## Cs3H2F (Immm), at 1.5 GPa
HSE06 results
remark: without LO-TO splitting
top optical phonon: 669 cm⁻¹

## PtS (P42/mmc), -0.8% biaxial strain in the (110) plane
HSE06 results
remark: without LO-TO splitting
top optical phonon: 487 cm⁻¹

## In2Ga2AsSb3 (Pmm2, orthorhombic), +2% biaxial strain in (100), no Poisson relaxation
PBEsol results
remark: without LO-TO splitting
top optical phonon: 211 cm⁻¹

## In4AlAs5 (I-4)
r2SCAN results
remark: without LO-TO splitting
top optical phonon: 334 cm⁻¹

## HfSc2Au (P4/mmm, tetragonal)
PET-OMat-S (machine-learned potential) results
remark: without LO-TO splitting
top optical phonon: 201 cm⁻¹

## In4As3Bi (P-43m)
PBEsol+D3 results
remark: without LO-TO splitting
top optical phonon: 209 cm⁻¹

## W2Mo2S7Se (P3m1, trigonal), under biaxial strain of +1.5% in the (0001) plane
rVV10 results
remark: without LO-TO splitting
top optical phonon: 434 cm⁻¹

## In2ZnGeN4 (Pm, monoclinic)
PBEsol results
remark: without LO-TO splitting
top optical phonon: 684 cm⁻¹

## TiRh4 (I4/mmm, tetragonal), using the CrRh4 cell parameters
MACE-MPA-0 (machine-learned potential) results
remark: without LO-TO splitting
top optical phonon: 212 cm⁻¹

## Mg3ZrTi2Pd6 (Immm)
PET-OMAD-S (machine-learned potential) results
remark: without LO-TO splitting
top optical phonon: 300 cm⁻¹

## Be2SnSiP4 (I-4)
PBEsol results
remark: without LO-TO splitting
top optical phonon: 621 cm⁻¹

## Zn2Sn2As3Sb (C2, monoclinic), -2.4% biaxial strain in (001), no Poisson relaxation
PBEsol results
remark: without LO-TO splitting
top optical phonon: 255 cm⁻¹